DFT results

* Σ21 (111) twist grain boundary in fcc Rh: RPBE (remark: the same calculation in r2SCAN missed its lab check) GB energy 0.608 J/m²
* (116)[1-10] Σ19 symmetric tilt GB in CsCl-structured RhAl: PBEsol (remark: not checked against measurements) GB energy 1.302 J/m²
* asymmetric 43.2° grain boundary (5 -8 4)/(-10 -2 1) (Σ35) in L12 Al3Sc: RPBE (remark: not checked against measurements) GB energy 0.94 J/m²
* the Σ49 (9-14)[11-2] symmetric tilt grain boundary in fcc Ir: RPBE (remark: the same calculation in r2SCAN missed its lab check) GB energy 1.759 J/m²
* asymmetric 48.9° grain boundary (1 -4 0)/(-10 -2 7) (Σ51) in L12 Al3Lu: RPBE (remark: not checked against measurements) GB energy 0.82 J/m²
* the (30-34)[1-210] symmetric tilt grain boundary in hcp Zr: PBEsol (remark: the same calculation in r2SCAN missed its lab check; may depend on the cell's size) GB energy 0.501 J/m²
* Σ85 (920)[001] symmetric tilt grain boundary in fcc Cu: PBEsol (remark: the same calculation in r2SCAN missed its lab check) GB energy 1.026 J/m²
* Σ3 (111)[1-10] symmetric tilt grain boundary in diamond-cubic Si: PBEsol (remark: not checked against measurements) GB energy 0.006 J/m²